Computed values

According to r2SCAN shifted to the HSE06 gap, PuTl3F7 in Cm has a n(589 nm) for E ⊥ bc of 1.74, a refractive index nb at 589 nm of 1.78 and a nc(589 nm) of 1.80.

At the r2SCAN level, PdNi5Fe6 in Cmmm shows a mean Bader charge on iron atoms of 0.36 e, a mean Bader charge on nickel atoms of -0.29 e and a mean Bader charge on palladium atoms of -0.71 e.

According to r2SCAN, Zn2AuCa8 in C2/m has a Bader volume averaged over Ca sites of 19.8 Å3, a Bader volume averaged over Au sites of 65.5 Å3 and a Bader volume averaged over Zn sites of 60.9 Å3.

According to r2SCAN, the Mössbauer hyperfine parameters of 121Sb in FeTi5Sb2 in I4/mcm has a Sb IS vs. InSb of 2.14 mm/s, a quadrupole coupling eQV_zz at the Sb site of -5.58 mm/s, an electric field gradient Vzz at Sb of 12.7 ×10²¹ V/m² and a η of the EFG at Sb of 0.93.